Calculations on the (101) facet of WRu₃Si₂ (P4/mmm) (11.0 Å film) with LDA yield a N(E) within ~0.2 eV of EF of 0.613 states/eV per atom. Calculations on the (112̄0) facet of La₄AuAg₂Ga (R3̄m) (7.9 Å film) with LDA yield a N(E) within ~0.2 eV of EF of 1.088 states/eV per atom. With vdW-DF2, we obtain for the (112̄0) facet of CaY₂Te₃ (P3̄m1) (6.5 Å film) a N(E) within ~0.2 eV of EF of 0.650 states/eV per atom. Calculations on the (112̄0) facet of Pt₄Cu₃Al₃ (P3m1) (6.2 Å film) with HSE06 (remark: doubtful) yield a N(E) within ~0.2 eV of EF of 0.298 states/eV per atom. With rVV10, we obtain for a sheet of VSnS4 (C2/m) (1 layer) a N(E) within ~0.2 eV of EF of 0.375 states/eV per atom, a near-EF spin polarization of 67.08 % and a maximum atom-resolved spin moment of 0.730 μB. Calculations on the (112̄0) facet of CoNiCu₄ (P3m1) (7.5 Å film) with AM05 yield a N(E) within ~0.2 eV of EF of 0.748 states/eV per atom, a near-EF spin polarization of -55.18 % and a maximum atom-resolved spin moment of 1.854 μB. Calculations on the (101̄0) facet of Hf₂Ni₄ZnAl (P3̄m1) (3.5 Å film) with r2SCAN (remark: doubtful) yield a N(E) within ~0.2 eV of EF of 0.841 states/eV per atom. With HSE06, we obtain for the (100) facet of Zr₂AuAl₂ (P4/mbm) (19.7 Å film) a N(E) within ~0.2 eV of EF of 0.286 states/eV per atom. With HSE06, we obtain for a (100) slab of ScHfIr₂ (about 9 Å thick ({110} on the underlying cubic axes), with Rh for the outermost Ir) (remark: doubtful) a N(E) within ~0.2 eV of EF of 0.496 states/eV per atom. Calculations on the (001) facet of Ti₅Ni₆Al (Immm) (12.0 Å film) with PBEsol yield a N(E) within ~0.2 eV of EF of 1.184 states/eV per atom. With SG4, we obtain for the (010) facet of copper germanium sulphide (Cu₂GeS₃) (Imm2) (22.1 Å film) a N(E) within ~0.2 eV of EF of 0.079 states/eV per atom. With r2SCAN, we obtain for a (100) slab of FeIr₂Rh (about 8 Å thick ({110} on the underlying tetragonal axes), with Co for the outermost Fe) a N(E) within ~0.2 eV of EF of 0.900 states/eV per atom, a near-EF spin polarization of -9.27 % and a maximum atom-resolved spin moment of 3.259 μB. With HISS+SOC, we obtain for the (010) surface of BaPt2GeBi (P21/m) (9.3 Å film) a N(E) within ~0.2 eV of EF of 0.368 states/eV per atom. With LDA, we obtain for L10 CoNi a N(E) within ~0.2 eV of EF of 1.183 states/eV per atom, a Fermi velocity averaged over the Fermi surface of 3.057 10⁵ m/s, a near-EF spin polarization of -72.88 % and a maximum atom-resolved spin moment of 1.594 μB. Measurements on CoNi (Fm-3m) find an ordered moment of 1.8 μB (for Co, neutron diffraction). With HSE06, we obtain for the (112̄0) facet of BaAgZn₂ (R3m) (4.5 Å film) a N(E) within ~0.2 eV of EF of 0.736 states/eV per atom. With WC, we obtain for the (101̄0) facet of La₃Pd₆Zn₂Al (P3̄m1) (14.7 Å film) a N(E) within ~0.2 eV of EF of 0.551 states/eV per atom. With HSE06, we obtain for the (010) facet of Hf₂ZrIrAu₂Al₃ (Amm2) (5.8 Å film) a N(E) within ~0.2 eV of EF of 0.492 states/eV per atom. Calculations on the (110) facet of RuIr₃ (P4/mmm) (5.7 Å film) with HISS (remark: doubtful) yield a N(E) within ~0.2 eV of EF of 0.796 states/eV per atom. With HISS+SOC, we obtain for the (001) surface of CaTcF6 (Fm-3m) (8.3 Å film) a N(E) within ~0.2 eV of EF of 0.695 states/eV per atom. Calculations on uranium(IV) oxysulfide (UOS) (P4/nmm) with r2SCAN (remark: doubtful) yield a N(E) within ~0.2 eV of EF of 0.520 states/eV per atom and a near-EF spin polarization of 100 %. Calculations on the (110) facet of RuFeRhGa (F4̄3m) (4.2 Å film) with WC yield a N(E) within ~0.2 eV of EF of 1.165 states/eV per atom, a near-EF spin polarization of 18.34 % and a maximum atom-resolved spin moment of 2.919 μB. With PBEsol, we obtain for the (101̄0) facet of FePt₅ (P6̄2m) (8.2 Å film) a N(E) within ~0.2 eV of EF of 1.415 states/eV per atom, a near-EF spin polarization of 3.56 % and a maximum atom-resolved spin moment of 3.248 μB. With HSE06, we obtain for Ti3Co2Al3 (P-62m) a N(E) within ~0.2 eV of EF of 0.162 states/eV per atom. With PBEsol, we obtain for the (001) facet of Pd₃AsSe (C2/m) (12.8 Å film) a N(E) within ~0.2 eV of EF of 0.680 states/eV per atom. With HISS, we obtain for the (100) facet of europium dicarbide (EuC₂) (I4/mmm) (5.7 Å film) a N(E) within ~0.2 eV of EF of 0.264 states/eV per atom, a near-EF spin polarization of 49.58 % and a maximum atom-resolved spin moment of 6.862 μB. With PBEsol, we obtain for the (111) facet of L12 Ni₃Ge (4.1 Å film) a N(E) within ~0.2 eV of EF of 1.479 states/eV per atom. Calculations on Sc₄ZrPd₅ (P4/mmm) with BLYP yield a N(E) within ~0.2 eV of EF of 0.793 states/eV per atom. Calculations on the (101̄1) facet of Mo₃N₂ (R3̄c) (8.3 Å film) with HSE03 yield a N(E) within ~0.2 eV of EF of 0.543 states/eV per atom. With r2SCAN, we obtain for the (001) facet of Ba₄InO (I4₁/a) (9.0 Å film) a N(E) within ~0.2 eV of EF of 1.049 states/eV per atom. Calculations on HfZr₂Rh₃ (Immm) with r2SCAN+SOC yield a N(E) within ~0.2 eV of EF of 0.430 states/eV per atom. Calculations on the (101) facet of V₆Ga₂C (I4/mmm) (4.4 Å film) with SG4 yield a N(E) within ~0.2 eV of EF of 1.319 states/eV per atom. Calculations on the (110) facet of Hf₄CN₃ (P4/mmm) (6.8 Å film) with HSE12s (remark: doubtful) yield a N(E) within ~0.2 eV of EF of 0.162 states/eV per atom.